Calculated properties

We ran r²SCAN on HSE06 geometries on Pt on Ga's site in InGaZnO4 [P2/m] (Ga and Zn ordered in rows, charge 0, spin 1/2, about Cs symmetry, nucleus: Pt with 5 O at 2.02 to 2.18 Å, part of the defect and with the most spin) (remark: transition-metal guests' couplings missed their lab check; much of the isotropic part may be the PAW potential's error; the orbital term is left out, and may be large; in a test radical the isotropic part was over 25% off the all-electron value) and found that its ¹⁹⁵Pt isotropic hyperfine constant is 1514 MHz.
We ran optB88-vdW//r²SCAN+rVV10 on the reaction O-H* + RuCp2 → O-Ru(C5H5)* + CpH (RuCp2 = bis(cyclopentadienyl)ruthenium) at a full inhibitor layer of acetic acid (bound by AcOH + OH* → C2H3O2* + H2O; 3.4 per nm²) on amorphous SiO₂ with 4.1×10¹⁴ OH/cm² (1.45 nm² cell) (remark: not checked against measurements; one patch of a glass that a learned potential made; the separated products may be too high; the slab has a lower form) and found that its reaction energy between isolated reactants and isolated products is 1.90 eV.
When a surface Hf atom (bonded to 6 O, and to F of the adsorbate; 3.0 Å below the adsorbate-free surface's top heavy atom) beside reacted HF (split into F (on Hf) and H (on O)) on a-HfO₂ with OH coverage of 6.7 nm⁻² (coverage 0.84 per nm²) is calculated with r²SCAN on r²SCAN+rVV10 geometries (remark: one small patch, and a learned potential made the glass; other products may be lower), the ground-state q_Bader(Hf) is 2.70 e and the q_Bader(Hf) with the core hole (hole charge included) is 2.86 e.